Task: estimate the VASP (PBEsol) result for 10^19.5 cm⁻³ Al-doped 4H-SiC from growth at 1600 °C and anion share 0.7 (remark: in holes, at the solubility limit).
Answer: log10 of the doping limit in cm⁻³ 19.55

Task: estimate the DFT code (r2SCAN) result for Ga-doped Ge (10^20.07 cm⁻³) grown at 800 °C (remark: in holes, at the solubility limit).
Answer: log10 of the doping limit in cm⁻³ 20.88

Task: estimate the VASP (PBEsol) result for SnS doped to 10^19.6 cm⁻³ with potassium and grown at 550 °C with the anion chemical potential a fraction 1 of the way from the anion-poor to the anion-rich limit (remark: in holes, at the solubility limit).
Answer: log10 of the doping limit in cm⁻³ 20.06